formula & symmetry & case & method & result \\
\hline
BrF$_2$IO$_2$Sn$_4$ & Cmm2 & - & PBEsol & m$_h$* (harmonic average over directions) 1.212 m0; VRH shear modulus G 17.18 GPa; E$_{Hill}$ 45.03 GPa; max. Γ phonon freq. (computed cell) 408.0 cm^-1; Poisson's ratio ν$_H$ in the Hill approximation 0.311; aggregate compressional wave velocity V$_P$ 3.217 km s⁻¹ \\
Br$_3$Cs & R$\bar{3}$m & - & r²SCAN & lowest zone-centre optic mode frequency (negative when imaginary) 50.61 cm^-1; ε$_∞$ (isotropic average) 3.519; long-wavelength index of refraction (isotropic average) 1.876; Δn (n$_e$ − n$_o$) 0.690 \\
BaMg3La2 & P4/mmm & -4.5% uniaxial strain along [110], other dimensions held & OFR2 & calculated bandgap energy 0.00 eV \\
AlAs$_3$Ga$_2$ & I$\bar{4}$m2 & +1% (001) biaxial strain & r²SCAN & lowest zone-centre optic mode frequency (negative when imaginary) 78.28 cm^-1; average κ$_L$ at room temperature 34.75 W/m-K; phonon thermal conductivity κ$_{ph}$ in the plane normal to c at room temperature 38.19 W/m-K; average lattice thermal conductivity of the isotopically pure crystal at room temperature 35.41 W/m-K \\
K2CdF6 & Fm-3m & - & LDA & lowest zone-centre optic mode frequency (negative when imaginary) 71.43 cm^-1 \\
K2LiBi & Cmcm & - & HSE06 & mean atomic volume 37.5 Å³ per atom \\
S$_6$TaTiV & P3m1 & - & HSE06+D3(BJ) & magnetic moment per atom 0.11 μB/atom \\
CaF$_6$Sn & Fm$\bar{3}$m & under an applied pressure of 4 GPa & SG4 & calculated bandgap energy 5.96 eV \\
Ag$_2$CaS$_4$ & I4$_1$/a & - & revPBE0 & calculated lowest direct bandgap 0.956 eV \\
ordered Ga$_{0.75}$Al$_{0.25}$P$_{0.5}$Sb$_{0.5}$ & Amm2 & - & PBEsol & B$_0$ 66 GPa \\
Au2TiAl & Fm-3m & on the lattice of Zr2TiAl & HSE06 & lowest zone-centre optic mode frequency (negative when imaginary) 39.06 cm^-1 \\
hcp Al & - & [0001] axis strained uniaxially by -0.8% & SevenNet-0 (machine-learned potential) & lowest zone-centre optic mode frequency (negative when imaginary) 124.7 cm^-1 \\